Computed values

orthorhombic Au$_8$Ag$_3$Al$_2$ [Cmmm, no. 65], point defect Si$_{Al}$, sublattice concentration 1/4 / DFT-HSE06 / substitution energy 1.16 eV
monoclinic Ba$_2$Cd$_2$Sb$_3$ [C2/m, no. 12], point defect In$_{Cd}$ (site 1 of 2), sublattice concentration 1/8 / DFT-r2SCAN / substitution energy 0.44 eV
trigonal VW$_4$CN$_4$ [P3m1, no. 156], point defect As$_{N}$ (site 4 of 4), sublattice concentration 1/16 / r2SCAN+SOC (remark: doubtful: it includes the strain energy of another functional's geometry) / substitution energy 3.62 eV
hexagonal Ca$_3$As$_2$P [P$\bar{6}$2m, no. 189], point defect Sc$_{Ca}$ (site 2 of 2), sublattice concentration 1/18 / DFT-r2SCAN / substitution energy 0.12 eV
trigonal Nb$_4$Mo$_5$ [P$\bar{3}$m1, no. 164], point defect W$_{Nb}$ (next to 8 Mo and 6 Nb), sublattice concentration 1/16 / DFT-r2SCAN / substitution energy 0.20 eV
monoclinic CaY$_2$Au$_2$CuIn$_3$ [Cm, no. 8], point defect Pd$_{Au}$, sublattice concentration 1/6 / SevenNet-l3i5 (machine-learned potential) / substitution energy -0.15 eV
Sc2TiRh5B2 [P4/mbm], P substituting for B, 1 in 8 / vdW-DF (remark: doubtful: it includes the strain energy of another functional's geometry) / substitution energy 0.05 eV
orthorhombic CaV$_3$Sb$_4$ [Fmmm, no. 69], point defect Ge$_{Sb}$ (6-fold site), sublattice concentration 1/16 / DFT-PBEsol / substitution energy -0.51 eV
orthorhombic Nb$_4$Al$_3$ [Cmmm, no. 65], point defect Sn$_{Al}$, sublattice concentration 1/12 / SCAN+rVV10 (remark: doubtful: it includes the strain energy of another functional's geometry) / substitution energy 0.79 eV
Pt2Te3 [C2/m], Al substituting for Pt (next to 3 Pt and 3 Te), 1 in 12 / DFT-HSE06 / substitution energy 0.55 eV
BaMg2Sb2 [C2/c], As substituting for Sb, 1 in 16 / DFT (LDA) (remark: doubtful: it includes the strain energy of another functional's geometry) / substitution energy -0.39 eV
tetragonal Sr$_8$Sb$_5$Te [I$\bar{4}$, no. 82], point defect Ge$_{Sb}$ (site 1 of 2), sublattice concentration 1/10 / DFT-r2SCAN / substitution energy 2.03 eV
double perovskite Sr2AlTaO6 [Fm-3m], Pd substituting for Al, 1 in 4 / DFT-r2SCAN / substitution energy 8.48 eV
tetragonal CuCd$_2$GaTe$_4$ [I$\bar{4}$2m, no. 121], point defect In$_{Cd}$, sublattice concentration 1/8 / DFT-r2SCAN / substitution energy 0.95 eV
monoclinic KEuSiS$_4$ [P2$_1$/m, no. 11], point defect Sb$_{Si}$, sublattice concentration 1/4 / DFT-PBEsol / substitution energy 1.92 eV
tetragonal BaLa$_2$S$_4$ [I$\bar{4}$2d, no. 122], point defect Cl$_{S}$, sublattice concentration 1/16 / optB88-vdW (remark: doubtful: it includes the strain energy of another functional's geometry) / substitution energy 0.47 eV